Computed values

According to DFT-r2SCAN, Pd5Pt3Se8 [P1] (remark: doubtful: it includes the strain energy of another functional's geometry) has an energy of mixing ΔE_mix (reference states: PdSe and PtSe, both in space group P42/m) of -2.123 meV per atom.